DFT results

Compound & Space group & System & Theory & Average distance from each atom to its closest neighbor [Å] & Slab thickness between the outermost nuclei [Å] & Smallest interatomic separation [Å] \\
\hline
Sc6BiO12 & R-3 & (11-20) surface, 9.4 Å film & r2SCAN & 2.025 & 8.322 & 1.944 \\
Ba2GeO2Te2 & P21/m & (010) surface plane, 9.6 Å film & PBEsol & 2.222 & 8.036 & 1.793 \\
YNbSi & P4/nmm & (100) surface, 13.9 Å film & r2SCAN & 2.770 & 12.06 & 2.640 \\
BaAuAl2Ge & I4mm & (100) surface, 13.3 Å film & r2SCAN & 2.749 & 11.40 & 2.536 \\